First-principles data

PBEsol gives TaBiSn2O6 in #38 a formation energy per atom of -1.7 eV/atom.
PBEsol gives ordered InP0.6Sb0.4 in #8 a formation energy per atom of -0.1 eV/atom.
PBE predicts that TaMoO4 in P21/c has a formation energy per atom of -2.1 eV/atom.
PBE gives ordered GeS0.4Se0.6 in #12 a formation energy per atom of -0.2 eV/atom.
LDA gives Ti2CuMnO6 in #146 (remark: doubtful: it includes the strain energy of another functional's geometry) a formation energy per atom of -2.5 eV/atom.
PBE predicts that HfZr2GeSe8 in Pmm2 has a formation energy per atom of -0.9 eV/atom.
LDA gives ordered GaAs0.5Sb0.5 in #156 a formation energy per atom of -0.2 eV/atom.
PET-OMAD-S (machine-learned potential) predicts that MoNbN2 in #164 (P-3m1 atomic arrangement with 62% mixed pairs) has a formation energy per atom of -0.9 eV/atom.